First-principles data

dangling bond of N3≡Ga• type near the Si₃N₄ interface with both polar faces of Al₀.₂₅Ga₀.₇₅N, 0.6 Å into the Al0.25Ga0.75N from interface 1, the metal face, (0001), of Al0.25Ga0.75N against Si3N4, Fermi level at the VBM of Al0.25Ga0.75N, against H2 molecules | HISS (remark: one site in one model; not checked against measurements) | formation energy in charge state +1, referenced to the H-passivated site: -2.06 eV | formation energy in charge state 0, referenced to the H-passivated site: 1.31 eV
a Si dangling bond (backed by two Si and one O) near the interface of Al2O3 on Si(001), 0.6 Å into the Si from interface 2, the lower (001) face of Si against Al2O3, Fermi level at the VBM of Si, against H2 molecules | HISS (remark: one site in one model; not checked against measurements) | formation energy in charge state +1, referenced to the H-passivated site: 0.90 eV | formation energy in charge state 0, referenced to the H-passivated site: 1.31 eV | formation energy in charge state -1, referenced to the H-passivated site: 2.09 eV
triply O-backbonded Si dangling bond near the interface of nitrogen-incorporated SiO₂ on Si(001), 5.9 Å into the amorphous SiO2 from interface 1, Fermi level at the VBM of Si, against H2 molecules | HISS (remark: one site in one model; not checked against measurements) | formation energy in charge state +1, referenced to the H-passivated site: 1.55 eV | formation energy in charge state 0, referenced to the H-passivated site: 1.93 eV | formation energy in charge state -1, referenced to the H-passivated site: 4.17 eV
near-interface Si dangling bond with three Si neighbours in Al₂O₃/SiO₂/Si(001), 0.7 Å into the Si from interface 4, the lower (001) face of Si against SiO2, Fermi level at the VBM of Si, against H2 molecules | r2SCAN (remark: one site in one model; not checked against measurements) | formation energy in charge state +1, referenced to the H-passivated site: 1.27 eV | formation energy in charge state 0, referenced to the H-passivated site: 1.04 eV | formation energy in charge state -1, referenced to the H-passivated site: 1.66 eV
N dangling bond (backed by three Ga) near the interface of HfO₂ on GaN(0001), 1.2 Å into the GaN from interface 2, the N face, (000-1), of GaN against HfO2, Fermi level at the VBM of GaN, against H2 molecules | HSE06 (remark: one site in one model; not checked against measurements) | formation energy in charge state 0, referenced to the H-passivated site: 2.42 eV | formation energy in charge state -1, referenced to the H-passivated site: 3.13 eV
C dangling bond (backed by three Si) near the interface of nitrided SiO2 on 4H-SiC(11-20), 0.8 Å into the 4H-SiC from interface 2, Fermi level at the VBM of 4H-SiC, against H2 molecules | HSE06 (remark: one site in one model; not checked against measurements) | formation energy in charge state +1, referenced to the H-passivated site: 2.56 eV | formation energy in charge state 0, referenced to the H-passivated site: 2.20 eV | formation energy in charge state -1, referenced to the H-passivated site: 3.93 eV
Si dangling bond (backed by three Si) near the interface of HfO2/SiO2 on Si(001) (model 2), 0.6 Å into the Si from interface 4, the lower (001) face of Si against SiO2, Fermi level at the VBM of Si, against H2 molecules | HISS (remark: one site in one model; not checked against measurements) | formation energy in charge state +1, referenced to the H-passivated site: 1.24 eV | formation energy in charge state 0, referenced to the H-passivated site: 1.22 eV | formation energy in charge state -1, referenced to the H-passivated site: 2.40 eV
arsenic dangling bond with two Ga back-bond neighbors near the interface between Al₂O₃ and As-terminated GaAs(001), 0.7 Å into the GaAs from interface 1, the upper As-terminated (001) face of GaAs against Al2O3, Fermi level at the VBM of GaAs, against H2 molecules | HISS (remark: one site in one model; not checked against measurements) | formation energy in charge state +1, referenced to the H-passivated site: -0.55 eV | formation energy in charge state 0, referenced to the H-passivated site: 0.65 eV | formation energy in charge state -1, referenced to the H-passivated site: 1.51 eV
near-interface N dangling bond back-bonded to two Si for Si₂N₂O on Si(001), 4.7 Å into the amorphous Si2N2O from interface 2, Fermi level at the VBM of Si, against H2 molecules | r2SCAN (remark: one site in one model; not checked against measurements) | formation energy in charge state -1, referenced to the H-passivated site: 2.16 eV
a Si dangling bond (backed by two Si and one Ge) near the interface of HfO2/SiO2 on Si0.5Ge0.5(001) strained to Si, 0.6 Å into the Si0.5Ge0.5 from interface 1, the upper (001) face of Si0.5Ge0.5 against SiO2, Fermi level at the VBM of Si0.5Ge0.5, against H2 molecules | HSE06 (remark: one site in one model; not checked against measurements) | formation energy in charge state +1, referenced to the H-passivated site: 1.40 eV | formation energy in charge state 0, referenced to the H-passivated site: 1.19 eV | formation energy in charge state -1, referenced to the H-passivated site: 1.49 eV
Si dangling bond (backed by three O) near the interface of nitrided SiO2 on Si0.75Ge0.25(110) strained to Si, 6.1 Å into the amorphous SiO2 from interface 1, Fermi level at the VBM of Si0.75Ge0.25, against H2 molecules | HSE06 (remark: one site in one model; not checked against measurements) | formation energy in charge state +1, referenced to the H-passivated site: 1.85 eV | formation energy in charge state 0, referenced to the H-passivated site: 1.94 eV | formation energy in charge state -1, referenced to the H-passivated site: 3.78 eV
Ge3≡Ge• dangling bond near the Al₂O₃/Ge(001) interface, 0.5 Å into the Ge from interface 2, the lower (001) face of Ge against Al2O3, Fermi level at the VBM of Ge, against H2 molecules | HISS (remark: one site in one model; not checked against measurements) | formation energy in charge state +1, referenced to the H-passivated site: 1.03 eV | formation energy in charge state 0, referenced to the H-passivated site: 0.83 eV | formation energy in charge state -1, referenced to the H-passivated site: 1.20 eV